{"formula": "α-cristobalite SiO₂(101) with a single-silanol density of 4.9 nm⁻²", "case": "band of the O-C stretch of CH3 bonded to O (the 3rd highest in wavenumber of 3 such; one mode per cell) at the reacting site before the step O-Hf(OMe)3* + H2S → O-Hf(OMe)2(SH)* + MeOH (earlier: Hf(OMe)4 monomer binds at O-H and loses OMe as MeOH), 1.6 nm² cell", "xc": "rev-vdW-DF2", "remark": "not checked against measurements", "IR intensity per cell from the dynamic dipole normal to the surface [km/mol]": 0.0}